{"formula": "monoclinic Mn5Si2O10", "sg": "P21/c, No. 14", "xc": "r2SCAN+U", "average Bader volume of Mn [Å³]": 9.5, "average Bader volume of Si [Å³]": 2.8, "average Bader volume of O [Å³]": 13.9}
{"formula": "tetragonal Ir9TaSc2", "sg": "P4/mmm, No. 123", "xc": "r2SCAN", "average Bader volume of Sc [Å³]": 8.7, "average Bader volume of Ta [Å³]": 10.9, "average Bader volume of Ir [Å³]": 16.8}